Computed values

the gas-phase reaction Mo(Me-amd)3 + H2 → MoH(Me-amd)2 + HMe-amd (Me-amd: N,N'-dimethylacetamidinato) was studied in transition-state theory on ωB97M-V//PBE0-D3(BJ) (remark: not checked against measurements; oxidative addition wasn't searched), where its log10 of the rate per molecule in s⁻¹ under 100 Pa of the co-reactant (200 °C) equals -13.2, its log10 of the rate per molecule in s⁻¹ under 100 Pa of the co-reactant (300 °C) equals -10.2 and its log10 of the rate per molecule in s⁻¹ under 100 Pa of the co-reactant (400 °C) equals -8.1.
the gas-phase reaction AlMeCl2 + HF → AlMeFCl + HCl was studied in transition-state theory on CCSD(T)//PBE0-D3(BJ) (remark: not checked against measurements; the saddle lies below the separated products; the reactants first form a complex; the barrier from the reactants' complex may be much higher), where its log10 of the rate per molecule in s⁻¹ under 100 Pa of the co-reactant (200 °C) equals 6.0, its log10 of the rate per molecule in s⁻¹ under 100 Pa of the co-reactant (300 °C) equals 5.4 and its log10 of the rate per molecule in s⁻¹ under 100 Pa of the co-reactant (400 °C) equals 5.0.